Relaxed structures from a DFT study of the reaction MoO2Cl2* → MoO2Cl* + Cl* on Si-terminated Mo3Si(110) precovered with 5.9 I per nm²

They can include metastable forms and reference structures, such as a clean host or a free molecule. Learned potentials proposed many of the starting structures, and made any amorphous part.

A slab (I8Mo48Si24), relaxed in rev-vdW-DF2 with the first 32 atoms held:
80
Lattice="11.9807 0 0 -3.9936 11.2955 0 0 0 27.5" pbc="T T F"
Si 5.99 0 6
Si 9.984 1.412 6
Si 1.997 2.824 6
Si 5.99 4.236 6
Si -1.997 5.648 6
Si 1.997 7.06 6
Si 5.99 8.472 6
Si -1.997 9.884 6
Mo 0.499 0.706 6.865
Mo 3.494 0.706 6.865
Mo -0.499 3.53 6.865
Mo 8.486 3.53 6.865
Mo 4.493 6.354 6.865
Mo 7.488 6.354 6.865
Mo 0.499 9.178 6.865
Mo 3.494 9.178 6.865
Mo 7.987 0.706 7.729
Mo 5.99 2.118 7.729
Mo 3.994 3.53 7.729
Mo 1.997 4.942 7.729
Mo 0 6.354 7.729
Mo -1.997 7.766 7.729
Mo 7.987 9.178 7.729
Mo 5.99 10.589 7.729
Mo 1.498 2.118 8.594
Mo 10.483 2.118 8.594
Mo 6.489 4.942 8.594
Mo 9.485 4.942 8.594
Mo 2.496 7.766 8.594
Mo 5.491 7.766 8.594
Mo -1.498 10.589 8.594
Mo 1.498 10.589 8.594
Si 0.001 0.001 9.441
Si 3.993 1.415 9.432
Si 7.997 2.826 9.433
Si 3.996 5.661 9.431
Si 7.997 7.059 9.431
Si -0.004 8.475 9.428
Si -0.017 4.23 9.457
Si 4.007 9.899 9.458
Mo 6.552 0.779 10.312
Mo 5.441 3.433 10.311
Mo 2.526 3.62 10.309
Mo 1.394 6.277 10.316
Mo -1.415 6.431 10.336
Mo -2.548 9.077 10.322
Mo 6.538 9.261 10.31
Mo 9.45 0.647 10.357
Mo 1.993 0.707 11.097
Mo 7.995 4.946 11.091
Mo 5.999 6.365 11.133
Mo 3.991 7.772 11.138
Mo 1.993 9.172 11.105
Mo 0.004 10.596 11.134
Mo -0.002 2.122 11.178
Mo 9.997 3.535 11.183
Mo 3.56 5.054 12.009
Mo 4.39 1.939 12.106
Mo 7.614 2.272 12.075
Mo 8.337 7.591 12.107
Mo 4.422 10.459 12.149
Mo 7.57 10.749 12.108
Mo -0.342 7.98 12.187
Mo 0.418 4.788 12.292
Si 6.013 0.044 12.688
Si 2.025 2.839 12.701
Si 5.93 4.234 12.662
Si -1.959 5.677 12.694
Si 1.983 6.991 12.662
Si 6.042 8.569 12.681
Si -2.011 9.851 12.664
Si 9.95 1.365 12.884
I 7.117 3.177 14.741
I 3.405 2.023 14.82
I 8.694 6.637 14.792
I 3.326 10.439 14.832
I -3.34 10.583 14.782
I 0.114 8.364 14.898
I 0.513 4.739 15.036
I 10.248 1.786 15.464
